Calculations on V12AlGe3 (space group Pmmm) with r2SCAN yield a calculated band gap of 0.0 eV.

With r2SCAN, we obtain for orthorhombic CaAl₂S₄ (calcium thioaluminate) (space group Fddd) an elastic constant (C44) of 14.0 GPa, an elastic constant (C55) of 25.1 GPa and an elastic constant (C66) of 32.2 GPa.

Calculations on Ca2Pt4Ga3Sn (space group P-4m2) with r2SCAN yield a resistivity times mean free path along worst axis of 36.4 ×10⁻¹⁶ Ω m².

With r2SCAN+rVV10, we obtain for RhPtBi4 (space group P21/c) an absorption of a small sphere in water (400 to 700 nm) of 11 μm²/μm³ and an absorption of a small sphere in water (700 to 1350 nm) of 3.2 μm²/μm³.

Calculations on tetragonal Pt₃MgBa₂Sb₄ (space group P4̄m2) with r2SCAN+rVV10 yield an electrons per atom (filled shells, Ba 5p) of 6.0, a band centre from the Fermi level (filled shells, Ba 5p) of -13.60 eV, an electrons per atom (filled shells, Pt 5d) of 9.2, a band centre from the Fermi level (filled shells, Pt 5d) of -3.38 eV, an electrons per atom (filled shells, Sb 5s) of 1.7 and a band centre from the Fermi level (filled shells, Sb 5s) of -9.72 eV.

Calculations on CaAgSn2 (space group I4/mmm) with r2SCAN yield an energy of formation of -0.3 eV per atom.

Calculations on tetragonal Mg₅Te₄S (space group I4̄m2) with HSE06 yield a calculated band gap of 3.1 eV.

With r2SCAN, we obtain for Zn2Si2SbAs3 (space group C2) a shear modulus of 44.3 GPa, a Young's modulus of 110 GPa, a Poisson ratio of 0.24, a density of 4.84 g/cm³, a hydrostatic bulk modulus of 70.8 GPa and a universal anisotropy index of 0.49.

Calculations on NH4NiGa2(PO4)3·2H2O (space group C2/c) with r2SCAN+U yield a nearest neighbours (H–O) of 0.98 Å, a nearest neighbours (N–H) of 1.02 Å, a nearest neighbours (P–O) of 1.52 Å, a nearest neighbours (Ga–O) of 1.84 Å and a nearest neighbours (Ni–O) of 2.02 Å.

Calculations on orthorhombic ZnAgCaBa (space group Amm2) with r2SCAN yield a field gradient Vzz (Ba) of -1.75 ×10²¹ V/m², a field gradient's asymmetry (Ba) of 0.47, a quadrupole coupling size (Ba) of 9.98 MHz, a highest NQR line (Ba) of 5.17 MHz, a field gradient Vzz (Ca) of 1.37 ×10²¹ V/m² and a field gradient's asymmetry (Ca) of 0.72.

With HSE06, we obtain for triclinic C₂₄H₂₄N₂O₂ (space group P1̄) a calculated least direct gap of 4.33 eV and a calculated band gap with spin-orbit coupling of 4.28 eV.

Calculations on monoclinic Cr₂ScRbO₈ (space group C2/m) with r2SCAN shifted to the HSE06 gap yield a refractive index at 589 nm (nearly perpendicular to the bc plane) of 2.00, a refractive index at 589 nm (at 7° from c) of 2.03 and a refractive index at 589 nm (along b) of 2.03.

Calculations on cubic BiPd₂Y (space group Fm3̄m) with r2SCAN yield a unscreened plasma energy of free electrons of 3.39 eV, a lowest plasmon of 12.26 eV, a plasmonic quality −ε1/ε2 at 633 nm of 0.73, a sunlight absorbed by an opaque piece of 45 %, a daylight through a 10 nm film of 37 % and a mean interband ε2 from 800 to 2500 nm of 30.

With r2SCAN+rVV10, we obtain for monoclinic Sn₆AsTe₃Se₂ (space group C2/m) a reflectance (450 nm) of 69 %, a reflectance (550 nm) of 72 %, a reflectance (633 nm) of 73 % and a reflectance (650 nm) of 72 %.

With r2SCAN, we obtain for orthorhombic V₃LaO₉ (space group C222₁) an elastic constant (C44) of 8.1 GPa, an elastic constant (C55) of 13.1 GPa and an elastic constant (C66) of 23.4 GPa.

With r2SCAN+rVV10, we obtain for ZrSn2Se4 (space group Pbam) a distance to the next valence band of 0.10 eV.

Calculations on orthorhombic Ir₃Dy₂Ge₅ (space group Ibam) with r2SCAN yield an absorption of a small sphere in water (400 to 700 nm) of 12 μm²/μm³ and an absorption of a small sphere in water (700 to 1350 nm) of 6.3 μm²/μm³.

With r2SCAN+rVV10 shifted to the HSE06 gap, we obtain for C14H9Cl2NO5 (space group P-1) a refractive index at 589 nm (at 19° from b) of 1.68, a refractive index at 589 nm (at 46° from a) of 1.85 and a refractive index at 589 nm (at 27° from c) of 2.09.

With r2SCAN, we obtain for tetragonal AlGa₂Mg (space group P4/mmm) a nearest neighbours (Ga–Al) of 2.89 Å and a nearest neighbours (Mg–Ga) of 2.89 Å.

With r2SCAN, we obtain for the 119Sn Mössbauer spectrum of Pt12GaSn3 (space group P4/mmm) a mean isomer shift against CaSnO3 or SnO2 of 1.43 mm/s.

Calculations on monoclinic NpH₃F₉ (space group Cc) with r2SCAN+rVV10 yield a site moments (Np) of 0.97 μB.

Calculations on UNi2B2C (space group I4/mmm) with r2SCAN yield a quadrupole coupling size (B) of 0.882 MHz, a highest NQR line (B) of 0.441 MHz, a field gradient Vzz (C) of -1.00 ×10²¹ V/m² and a field gradient's asymmetry (C) of 0.45.

With r2SCAN + SOC, we obtain for monoclinic Ba₃Li₄Si₂N₆ (space group C2/m) a valence spin splitting of 0.00 meV, a valence spin splitting coefficient α of 0.00 eV Å, a conduction spin splitting of 0.00 meV and a conduction spin splitting coefficient α of 0.00 eV Å.

Calculations on beta-zinc metaphosphate with r2SCAN yield a gap slope with pressure of 68.4 meV/GPa, a calculated gap slope with log volume of -2.32 eV, a calculated least direct gap slope with log volume of -2.48 eV and a hydrostatic bulk modulus of 34.0 GPa.

Calculations on tetragonal GaRh₂Mg₂ (space group P4/mbm) with r2SCAN yield a calculated band gap of 0.0 eV.

Calculations on tetragonal TiBaSe₂S (space group P4/mmm) with HSE06 yield a calculated least direct gap of 0.39 eV and a calculated band gap with spin-orbit coupling of 0.00 eV.

Calculations on tetragonal Ir₉CoTi₂ (space group P4/mmm) with r2SCAN (remark: metallic, and in good metals electrons carry most of the heat) yield a bulk over shear modulus of 1.78, a longitudinal sound speed of 5.49 km/s, a transverse sound speed of 3.12 km/s, a mean sound speed of 3.46 km/s, a Debye temperature of 427 K and a minimum lattice thermal conductivity of 1.1 W/(m K).

Calculations on Pu2SiO5 (space group C2/c) with r2SCAN+U yield an energy above hull of 0.0 meV/atom and a density of 8.25 g/cm³.

Calculations on rhombohedral MnRb₆I₈ (space group R3̄) with r2SCAN+U+rVV10 yield a volume of 44 Å³ per atom.

Calculations on trigonal AlZnCu₄Hf₂ (space group P3̄m1) with r2SCAN yield a bulk modulus of 144 GPa.

With r2SCAN, we obtain for NiIr4CuGa2 (space group P4/mmm) a mean interband ε2 from 800 to 2500 nm of 31.

Calculations on MgNi2IrC (space group P4/mmm) with r2SCAN yield an absorption of a small sphere in water (400 to 700 nm) of 19 μm²/μm³ and an absorption of a small sphere in water (700 to 1350 nm) of 6.0 μm²/μm³.